Calculated properties

## HfCrB4 in P6/mmm
r2SCAN results
bulk modulus: 241 GPa

## NiMn2 in Pnma
r2SCAN results
largest local moment: 3.70 μ_B
magnetisation μ0M: 0.00 T
absolute DOS spin polarization at EF: 0.00 %
FM stabilisation energy against the most favourable competing order: -59 meV per magnetic atom

## Ba4PtO6 in R-3c, (11-20) surface
r2SCAN results
ionization energy: 2.68 eV

## NdBiO2Cl2 in P4mm
r2SCANh, of the electrons alone, at long wavelengths results
birefringence δ: 0.121
refr. index: 2.154

## Mn3Ni2O8 in Pmn21
r2SCAN+U results
remark: without LO-TO splitting
highest phonon wavenumber at q = 0 (without LO–TO splitting): 741 cm^-1

## K4PdP2O8 in P-1
HSE06 results
calculated direct band gap: 4.08 eV

## B1 baria
DD-r2SCANH with spin-orbit coupling results
calculated band gap: 4.24 eV
experiment: band gap = 4.0 eV (rocksalt)

## GaCa3SbO7 in I4mm
HSE06 results
ΔEf: -2.33 eV/atom